Computed values

Task: estimate the LAK on r2SCAN geometries result for an In atom (bonded to 5 O; 3.66 Å from the defect) at interstitial H (charge +1; as a hydroxyl; nearest metals Ga at 2.6 Å, In at 2.8 Å, Ga at 2.9 Å, Zn at 3.0 Å and Zn at 3.4 Å) in low-density non-crystalline InGaZnO4 (mass density 4.75 g/cm³) (remark: such values missed their lab check, which had only other elements; a learned potential made the glass).
Answer: ¹¹⁵In NMR quadrupolar coupling parameter C_Q 234 MHz

Task: estimate the DFT (r2SCAN) result for an In atom (bonded to 5 O; 2.78 Å from the defect) at interstitial H (charge -1; as a hydroxyl; nearest metals Zn at 2.2 Å, Ga at 2.5 Å, Ga at 2.7 Å, In at 2.8 Å and Ga at 3.0 Å) in non-crystalline In–Ga–Zn oxide with [In]:[Ga]:[Zn] = 1:3:2 (remark: such values missed their lab check, which had only other elements; a learned potential made the glass; it may ionize in a larger cell; metals trap two of the electrons, and in HSE06 such forms are almost never as stable as charge +1; includes a lasting rearrangement of the glass).
Answer: ¹¹⁵In NMR quadrupolar coupling parameter C_Q 196 MHz and quadrupolar asymmetry parameter ηQ 0.53